With PBEsol, we obtain for Ba₂Ag₂S₃O (Fmmm, No. 69) a bulk modulus K of 60 GPa.

Calculations on Sc₄RuAg₃ (P4/mmm, No. 123) with PET-OMat-S (machine-learned potential) (remark: without LO-TO splitting) yield a highest Γ-point phonon frequency of 287 cm⁻¹.